When the reaction O-SnMe3* + H2O → O-SnMe2(OH)* + CH4 (co-reactant's ligand exchange; following O-H* + SnMe4 → O-SnMe3* + CH4; the grafted Sn is bonded to one O of the surface) on β-phase Ga2O3(010) surface after hydroxylation, with areal densities of 5.8 nm⁻² for terminal OH and 5.8 nm⁻² for bridging OH (A = 1.37 nm² per surface cell) is calculated with r²SCAN+rVV10, the length of the new Sn-O bond in the product is 2.06 Å.